First-principles data

Compound, Space group, System, Method, Result
GaAlSeS, P3m1, -, HSE06+D3, calculated band gap 2.3 eV
CaTcF₆, Fm3̄m, "neutral Tc vacancy, vs. pure elements, 32 atoms/cell", GGA-PBEsol, defect formation energy 11.1 eV
Mg₂MnCl₆, -, two-dimensional (2D) nanosheet, HSE, lattice constant a 3.670 Å; lattice constant b 19.08 Å; height between the outermost atoms 2.752 Å
Pd₆Ge₂As, P6̄2m, -, r²SCAN+rVV10, volume 15 Å³/atom